Simulation summary

Calculations on Ga incorporated on the C sublattice in MoC [P-6m2] with optB86b-vdW on r²SCAN geometries (remark: not checked against measurements) yield a solution energy of Ga relative to bulk Ga and diamond of 4.83 eV.
With r²SCAN+rVV10, we obtain for one H2O molecule in amorphous GeO2 (at one cell's lowest site, centred 2.35 Å from the nearest atom of the undisturbed glass, closest contact H to O 1.74 Å) (remark: not checked against measurements; a learned potential made the glass) an incorporation energy relative to the isolated gas species (negative if bound) of -0.93 eV and a change in zero-point energy on dissolution of 0.14 eV.
With optB86b-vdW on r²SCAN geometries, we obtain for Zn incorporated on the B sublattice in NbB2 [P6/mmm] (remark: not checked against measurements) a dissolution energy of Zn with elemental bulk Zn and B as reference states of 2.72 eV.
With optB86b-vdW on r²SCAN geometries, we obtain for interstitial Ga in VN [P-6m2] (remark: not checked against measurements) an E_sol(Ga) vs. bulk Ga of 10.63 eV.
With r2SCAN, we obtain for Cu incorporated on the Si sublattice in NiSi2 [Fm-3m] (remark: not checked against measurements) a dissolution energy of Cu with elemental bulk Cu and Si as reference states of -0.69 eV.
Calculations on Ge incorporated on the Ti sublattice in TiSi [Pnma] with r2SCAN (remark: not checked against measurements) yield a dissolution energy of Ge with elemental bulk Ge and Ti as reference states of 4.55 eV.
With PBEsol on r²SCAN geometries, we obtain for Pd incorporated on the Mo sublattice in MoSi2 [I4/mmm] (element-rich limits at μ_i = μ_i(pure element) or where a vacancy formation energy reaches zero, other compounds neglected) (remark: not checked against measurements; may not be converged with the cell's size) a Pd impurity formation energy in the Mo-rich limit, referenced to bulk Pd of 2.05 eV and a Pd impurity formation energy in the Si-rich limit, referenced to bulk Pd of 0.24 eV.
Calculations on In incorporated on the Zr sublattice in ZrN [Fm-3m] (element-rich limits at μ_i = μ_i(pure element) or where a vacancy formation energy reaches zero, other compounds neglected) with PBEsol on r²SCAN geometries (remark: not checked against measurements) yield an In impurity formation energy in the Zr-rich limit, referenced to bulk In of 4.87 eV and an In impurity formation energy in the N-rich limit, referenced to bulk In of 1.90 eV.
With RPBE on r²SCAN geometries, we obtain for interstitial P in amorphous Ti47N33O20 (geometry-optimized from the largest cavities, site average) (remark: not checked against measurements; a learned potential made the glass; the glass settled further at some sites) a solution energy with bulk phosphorus as the reference state of 0.09 eV.
With PBEsol on r²SCAN geometries, we obtain for interstitial Ir in Ni2Si [Pnma] (remark: not checked against measurements; the whole cell distorts, so it may depend on the cell's size; it pushes an atom of Ni off its site) an E_sol(Ir) vs. bulk Ir of 3.16 eV.
Calculations on Ga incorporated on the N sublattice in TaN [P-6m2] (element-rich limits at μ_i = μ_i(pure element) or where a vacancy formation energy reaches zero, other compounds neglected) with optB86b-vdW on r²SCAN geometries (remark: not checked against measurements; may not be converged with the cell's size) yield a Ga impurity formation energy in the Ta-rich limit, referenced to bulk Ga of 5.74 eV and a Ga impurity formation energy in the N-rich limit, referenced to bulk Ga of 8.41 eV.
Calculations on Sb incorporated on the Al sublattice in Al3Sc [Pm-3m] (element-rich limits at μ_i = μ_i(pure element) or where a vacancy formation energy reaches zero, other compounds neglected) with RPBE on r²SCAN geometries (remark: not checked against measurements) yield a Sb impurity formation energy in the Al-rich limit, referenced to bulk Sb of 0.88 eV and a Sb impurity formation energy in the Sc-rich limit, referenced to bulk Sb of 0.30 eV.
With r²SCAN+rVV10 on r²SCAN geometries, we obtain for an extra Rh atom in densified amorphous SiO2 (charge +2, Fermi level at mid-gap, mean over cells' lowest sites) (remark: not checked against measurements; the glass is a bond-switching model) a solution energy with bulk rhodium as the reference state of 5.35 eV and a solution energy relative to an isolated Rh atom of -0.44 eV.
With optB86b-vdW on r²SCAN geometries, we obtain for interstitial Ga in TaSi2 [P6222] (remark: not checked against measurements; it pushes an atom of Si off its site) an E_sol(Ga) vs. bulk Ga of 4.27 eV.
Calculations on interstitial Zn in amorphous MgSiO3 (charge state +1, E_F at midgap, averaged over the lowest-energy site of each cell) with PBEsol on r²SCAN geometries (remark: not checked against measurements; a learned potential made the glass) yield a solution energy with bulk zinc as the reference state of 0.74 eV and a solution energy relative to an isolated Zn atom of -0.84 eV.